crystal	functional	remark	result
ErSi deposited on CdS(0001)	r2SCAN with HSE06 band edges	this method failed a lab check: a barrier's change between two contacts on one III–V crystal; this method failed a lab check: a barrier's change between two nitrides or other such compounds on Si or Ge; 4f levels left out	n-type Schottky barrier height -0.21 eV; p-type Schottky barrier height 2.37 eV
rhombohedral Ba3Nb2O8(0001)/orthorhombic Bi2TeO6(110)	r2SCAN+rVV10	-	work per unit area to separate the interface into two free surfaces 0.87 J m⁻²; shortest nearest-neighbor distance across the interface 2.16 Å; interface dipole Δ -2.18 eV
Hf5Si3 deposited on Si(110), with interfacial Cl	r2SCAN	-	interfacial energy γ 0.82 J m⁻²
amorphous Ga0.6Hf0.4O1.7 on Si	r2SCAN	a learned potential made the glass; this method failed its lab check	density of the insulating layer 6.637 g/cm3; relative permittivity of the insulating film at optical frequencies 3.591